With r2SCAN+rVV10, we obtain for C$_{10}$H$_7$Br$_2$NO$_2$ (space group P$\bar{1}$) an average C Bader charge of 0.29 e, an average H Bader charge of 0.14 e, an average O Bader charge of -1.21 e, an average N Bader charge of -1.35 e and an average Br Bader charge of -0.07 e.

Calculations on Cu$_2$HfPd$_9$ (space group P4/mmm) with DFT (r2SCAN) yield a 400–700 nm absorption cross section per volume of a sphere in water in the small-particle limit of 16 μm²/μm³ and a 700–1350 nm absorption cross section per volume of a sphere in water in the small-particle limit of 4.3 μm²/μm³.

Calculations on C$_{25}$H$_{28}$O$_4$ (space group P1) with r2SCAN+rVV10 yield a K$_0$ of 13 GPa.

With DFT (r2SCAN), we obtain for CoPdZr$_6$ (space group I4/mmm) a log-log slope of magnetic moment versus volume of 1.26 and a B of 109 GPa.